Calculated properties

The reaction Si-H* + Hf(NEtMe)4 → Si-Hf(NEtMe)3* + HNEtMe (ligand exchange on a hydrogen-ended surface) on Si(100)-(2×1), with one H on each dimer atom (1.18 nm² cell) was studied in r2SCAN+rVV10, where its length of the new Hf-Si bond in the product equals 2.82 Å.